First-principles data

* CuTaS3 (Pnma), at 300 K: r²SCAN frequency below which phonons contribute 50% of κ<sub>L</sub> 40 1/cm, frequency below which phonons contribute 90% of κ<sub>L</sub> 89 1/cm
* La<sub>2</sub>CuSbS<sub>5</sub> (Ima2), holes: r2SCAN+SOC thermopower S with 1e+18 carriers/cm³ at 600 K 768 μV K⁻¹, thermopower S with 1e+19 carriers/cm³ at 600 K 569 μV K⁻¹, thermopower S with 1e+20 carriers/cm³ at 600 K 371 μV K⁻¹, thermopower S with 1e+21 carriers/cm³ at 600 K 176 μV K⁻¹